First-principles data

## KGeI3 (potassium germanium iodide) [R3m]
DFT-r2SCAN results
lattice parameter a: 8.283 Å
lattice parameter c: 11.26 Å
D_calc: 3.667 g/cm³
mean distance to the closest neighbouring atom: 2.933 Å
mean separation ⟨d⟩ between potassium and its 12 closest neighbors: 4.298 Å

## SiGe5N8 [Pm]
DFT-r2SCAN results
lattice parameter a: 7.964 Å
cell length b: 3.053 Å
lattice parameter c: 7.979 Å